Simulation summary

[r2SCAN-D4/SMD//B3LYP-D4 with no outer waters] the aqueous equilibrium [CoCl2(H2O)4]⁺ + Cl⁻ ⇌ [CoCl3(H2O)3] + H2O (remark: the same calculation in ωB97M-V/SMD missed its lab check; the method's mean absolute error on like measurements is 8.8 log units; a closed shell was kept, though an open one is lower): log10 of the stability constant at 25 °C = 10.3
[r2SCAN-D4/SMD//B3LYP-D4 with no outer waters] the aqueous equilibrium [VF5(H2O)]²⁻ + F⁻ ⇌ [VF6]³⁻ + H2O (remark: the same calculation in ωB97M-V/SMD missed its lab check; the method's mean absolute error on like measurements is 8.8 log units): log10 of the stability constant at 25 °C = 5.7
[r2SCAN-D4/SMD//B3LYP-D4 with no outer waters] the aqueous equilibrium [Ru(H2O)6]³⁺ + C2F3O2⁻ ⇌ [Ru(C2F3O2)(H2O)5]²⁺ + H2O, ligand, in any protonation state: trifluoroacetate (remark: the same calculation in ωB97M-V/SMD missed its lab check; the method's mean absolute error on like measurements is 8.8 log units): log10 of the stability constant at 25 °C = 9.9
[ωB97M-V/SMD//B3LYP-D4 with no outer waters] the aqueous equilibrium [Cu(H2O)6]²⁺ + C3H4N2 ⇌ [Cu(C3H4N2)(H2O)5]²⁺ + H2O, ligand, in any protonation state: pyrazole (remark: this method missed its lab check; the method's mean absolute error on like measurements is 8.1 log units): log10 of the stability constant at 25 °C = 4.2, ΔG°_rxn(25 °C) = -24.0 kJ mol⁻¹
[ωB97M-V/SMD//B3LYP-D4 with no outer waters] the aqueous equilibrium [Ga(H2O)6]³⁺ + C3H3N2⁻ ⇌ [Ga(C3H4N2)(OH)(H2O)4]²⁺ + H2O, ligand, in any protonation state: imidazole (remark: this method missed its lab check; the method's mean absolute error on like measurements is 8.1 log units): log10 of the stability constant at 25 °C = 27.0, ΔG°_rxn(25 °C) = -153.8 kJ mol⁻¹
[r2SCAN-D4/SMD//B3LYP-D4 with no outer waters] binding of NH₂OH to [La(H₂O)₉]³⁺ in water to give [La(NH₂OH)(H₂O)₇]³⁺ and 2 H₂O, ligand, in any protonation state: hydroxylamine (remark: the same calculation in ωB97M-V/SMD missed its lab check; the method's mean absolute error on like measurements is 8.8 log units): log10 of the stability constant at 25 °C = -1.4
[DLPNO-CCSD(T)/CBS//B3LYP-D4 plus ωB97M-V/SMD solvation with no outer waters] [Zn(H₂O)₆]²⁺ + H₂PO₄⁻ = [Zn(H₂PO₄)(H₂O)₅]⁺ + H₂O (aqueous), ligand, in any protonation state: phosphate (remark: the same calculation in ωB97M-V/SMD missed its lab check; the method's mean absolute error on like measurements is 9.5 log units): log10 of the stability constant at 25 °C = 5.2
[r2SCAN-D4/SMD//B3LYP-D4 with 12 explicit outer waters] aqueous-phase ligand exchange [Ba(H₂O)₉]²⁺ + C₆H₅O₇³⁻ → [Ba(C₆H₅O₇)(H₂O)₅]⁻ + 4 H₂O, ligand, in any protonation state: citrate (remark: the same calculation in ωB97M-V/SMD missed its lab check; the method's mean absolute error on like measurements is 1.9 log units): log10 of the stability constant at 25 °C = 4.3
[ωB97M-V/SMD//B3LYP-D4 with 12 explicit outer waters] the aqueous equilibrium [In(H2O)6]³⁺ + C8H4O4²⁻ ⇌ [In(C8H5O4)(OH)(H2O)4]⁺ + H2O, ligand, in any protonation state: phthalate (remark: this method missed its lab check; the method's mean absolute error on like measurements is 1.8 log units): log10 of the stability constant at 25 °C = 6.3, ΔG°_rxn(25 °C) = -36.1 kJ mol⁻¹
[PBE0-D3(BJ)/SMD//B3LYP-D4 with no outer waters] the aqueous equilibrium [Ni(H2O)6]²⁺ + C6H5O7³⁻ ⇌ [Ni(C6H5O7)(H2O)3]⁻ + 3 H2O, ligand, in any protonation state: citrate (remark: the same calculation in ωB97M-V/SMD missed its lab check; the method's mean absolute error on like measurements is 8.8 log units): log10 of the stability constant at 25 °C = 22.9
[DLPNO-CCSD(T)/CBS//B3LYP-D4 plus ωB97M-V/SMD solvation with no outer waters] equilibrium [PbCl₂(H₂O)](aq) + Cl⁻(aq) ⇌ [PbCl₃]⁻(aq) + H₂O (remark: the same calculation in ωB97M-V/SMD missed its lab check; the method's mean absolute error on like measurements is 9.5 log units): log10 of the stability constant at 25 °C = 7.5
[ωB97M-V/SMD//B3LYP-D4 with 12 explicit outer waters plus a DLPNO-CCSD(T) correction found without them] [Zn(H₂O)₆]²⁺ + NCS⁻ = [Zn(NCS)(H₂O)₅]⁺ + H₂O (aqueous), ligand, in any protonation state: thiocyanate (remark: the same calculation in ωB97M-V/SMD missed its lab check; the method's mean absolute error on like measurements is 2.3 log units): log10 of the stability constant at 25 °C = 3.0